DFT-PBEsol predicts that ordered Ta8Al0.5Ga0.5 (C2/m, No. 12) has a volume of 17.4 Å³/atom.

hybrid DFT (HSE06) predicts that Cu2MnSiS3Se (Cm, No. 8) (5 GPa) has a volume of 18.4 Å³/atom.

DFT (r2SCAN) gives Ni3In2Bi (P6/mmm) (P6/mmm order with 67% unlike pairs) a volume of 17.7 Å³/atom.

PET-OMAD-S (machine-learned potential) gives VMo3B4 (Cmc21, No. 36) (Cmc21 configuration, 40% heteroatomic pairs) a volume of 9.9 Å³/atom.